DFT results

compound; space group; method; remark; energy difference ΔE with respect to the Pnma phase [meV atom⁻¹]
hexagonal yttrium scandate (YScO₃); #194; DFT (r2SCAN); -; 21.34
AgTlTe; Cmcm; M06-SX; doubtful: it includes the strain energy of another functional's geometry; -7.80
anatase-type SnO2; I41/amd; r²SCAN50; doubtful: it includes the strain energy of another functional's geometry; -127.1